Simulation summary

With PBEsol, we obtain for diffusion of the pair of substitutional As and a vacancy on Si sites along the Σ5 (310)[001] symmetric tilt grain boundary in diamond-cubic Si (charge 0) (remark: not checked against measurements) a segregation energy from the same defect in bulk Si (negative if bound) of -0.83 eV.

Calculations on the breakup of the free negative ion CaI$_2$⁻ into CaI⁻ and I fragments with ωB97M-V//ωB97X-D3(BJ) (remark: not checked against measurements) yield a dissociation energy at 0 K of 3.44 eV.